First-principles data

formula, symmetry, method, mean distance from Ni to its 13 nearest neighbours [Å], mean distance from Ru to its 13 nearest neighbours [Å]
Ni3Ru5Ge2Si2, Pm, PBEsol, 2.662, 2.673